{"formula": "unsupported 6-cation-layer (001) slab cleaved from ferroelectric o-Hf0.5Zr0.5O2 (Pca21)", "case": "polar axis c, Hf and Zr in alternate planes, 1×2 cell, with 2 × (OH⁻ added on the positive face and H⁺ added on the negative face), doped with 1 Zn for Hf and 1 O vacancy per 53 Å² cell, dopants in the outermost cation layer at the polarization's negative face", "xc": "r²SCAN+rVV10", "remark": "not checked against measurements; includes a lasting rearrangement of the host", "ECN_av(Zn)": 3.9, "mean Zn bond distance [angstrom]": 1.979, "average atoms-in-molecules (AIM) charge on zinc [e]": 1.31, "separation of the closest Zn–V_O pair [angstrom]": 2.43, "mean Δ(bond vector) far from dopants [angstrom]": 0.01}